crystal & space group & method & remark & result \\
\hline
HfPd2Al & I4/mmm & HSE06 & - & near-Fermi-level density of states (DOS, window half-width ≈ 0.4 eV) 0.417 states/eV per atom \\
Zr2S & P63/mmc & HSE06 & without LO-TO splitting & maximum zone-center phonon frequency (no LO-TO splitting) 330 cm-1 \\
NaMg4PAs2 & P4/mmm & GW (G0W0@HSE06) & - & calculated lowest direct band-gap energy E_dir 2.038 eV \\
Sc2N & P63mc & LDA & - & heat of formation -1.61 eV/atom \\